Computed values

When tetragonal Nb8V in I4/mmm (-2.4% [001] uniaxial strain) is calculated with DFT-r2SCAN, the avg. transverse strain ε_T is 0.897 %.

We ran DFT-HSE06 on trigonal MgTiF6 in P-31c (+1.5% [0001] uniaxial strain) and found that its avg. transverse strain ε_T is -0.410 %.